At the GFN1-xTB (tight binding) level, Mo6PbS8 (R-3) (+2.4% biaxial strain in the (0001) plane, other dimensions held) shows a mean density of states in a window of roughly ±0.4 eV centred on EF of 0.641 states/eV per atom, an E_strained − E_unstrained of 11.47 meV per atom and an avg. in-plane stress (+ = tension) of 3.484 GPa. According to PBE+D3(BJ), PtAs2 (platinum diarsenide) (#164) (relaxed from C2/m) has a mean density of states in a window of roughly ±0.4 eV centred on EF of 0.435 states/eV per atom and a total energy with respect to the pyrite-type structure of 334.9 meV per atom. According to DFT-LDA, GeS2 (Pa-3) has a mean density of states in a window of roughly ±0.4 eV centred on EF of 0.404 states/eV per atom and a total-energy difference E − E_P42/nmc of 247.7 meV per atom. According to GGA-PBE, Pt5Ni3Ge2Si6 (Pm) (+2.4% uniaxial strain along [100]) has a mean density of states in a window of roughly ±0.4 eV centred on EF of 0.278 states/eV per atom, an E_strained − E_unstrained of 3.341 meV per atom and a uniaxial stress (tension positive) of 3.247 GPa. At the PBE+D3 level, AlB2P3 (#155) shows a mean density of states in a window of roughly ±0.4 eV centred on EF of 0.313 states/eV per atom. According to GGA-PBE, Ni2Pt2GeSi3 (#6) (external pressure of 7.5 GPa) has a mean density of states in a window of roughly ±0.4 eV centred on EF of 0.283 states/eV per atom. At the r²SCAN level, Mo3CrN4 (C2/m) (at 10 GPa) shows a mean density of states in a window of roughly ±0.4 eV centred on EF of 0.394 states/eV per atom. At the DFT-LDA level, Ti2GeSi3 (#39) (in the unit cell of W2GeSi3) shows a mean density of states in a window of roughly ±0.4 eV centred on EF of 0.770 states/eV per atom. At the DFT-LDA level, Ti4GeSi7 (C2) (-3.6% uniaxial strain along [010]) shows a mean density of states in a window of roughly ±0.4 eV centred on EF of 0.354 states/eV per atom. According to GGA-PBE, Hf3Nb3C5 (#8) has a mean density of states in a window of roughly ±0.4 eV centred on EF of 0.294 states/eV per atom. According to r²SCAN, C15 Mg2La (Fd-3m) has a mean density of states in a window of roughly ±0.4 eV centred on EF of 0.886 states/eV per atom and a total-energy difference E − E_Cmcm of -121.1 meV per atom. At the DFT-LDA level, TaNbW2O8 (#6) shows a mean density of states in a window of roughly ±0.4 eV centred on EF of 0.397 states/eV per atom. At the PBE+D3(BJ) level, TiReS4 (#164) (in the unit cell of WReS4) (remark: doubtful) shows a mean density of states in a window of roughly ±0.4 eV centred on EF of 0.565 states/eV per atom. According to r²SCAN, Co3NiSi8 (Pm-3m) has a mean density of states in a window of roughly ±0.4 eV centred on EF of 0.277 states/eV per atom. According to r²SCAN, VCoNiSi3 (R3m) (+2.4% uniaxial strain along [0001]) has a mean density of states in a window of roughly ±0.4 eV centred on EF of 0.476 states/eV per atom, an E_strained − E_unstrained of 6.454 meV per atom and a uniaxial stress (tension positive) of 6.520 GPa. At the DFT-LDA level, Sb4NBr (#156) (in the unit cell of Sb4NI) shows a mean density of states in a window of roughly ±0.4 eV centred on EF of 0.401 states/eV per atom. At the r²SCAN level, Pd2Ni3 (#12) (ISPIN = 1) (remark: doubtful) shows a mean density of states in a window of roughly ±0.4 eV centred on EF of 1.810 states/eV per atom. According to r2SCAN+rVV10, Ga3B3N5As (#156) (external pressure of 2 GPa) has a mean density of states in a window of roughly ±0.4 eV centred on EF of 0.111 states/eV per atom. At the GGA-PBEsol level, Fe2Co3Ni3 (Pmc21) shows a mean density of states in a window of roughly ±0.4 eV centred on EF of 0.921 states/eV per atom, a spin polarization near EF of -42.55 % and a maximum site-projected spin moment of 2.649 μ_B. According to GGA-PBE, HfZrN2 (C2/m) (C2/m order with 50% unlike pairs) has a mean density of states in a window of roughly ±0.4 eV centred on EF of 0.319 states/eV per atom. At the GGA-PBEsol level, PtCu2O4 (#88) shows a mean density of states in a window of roughly ±0.4 eV centred on EF of 0.557 states/eV per atom. According to GGA-PBE, Ta2WC3 (#12) (external pressure of 5 GPa) has a mean density of states in a window of roughly ±0.4 eV centred on EF of 0.352 states/eV per atom. At the GGA-PBE level, TaTiN2 (#174) (-1.5% (0001) biaxial strain) shows a mean density of states in a window of roughly ±0.4 eV centred on EF of 0.336 states/eV per atom. According to rev-vdW-DF2, omega-tungsten diboride (external pressure of 8 GPa) has a mean density of states in a window of roughly ±0.4 eV centred on EF of 0.269 states/eV per atom.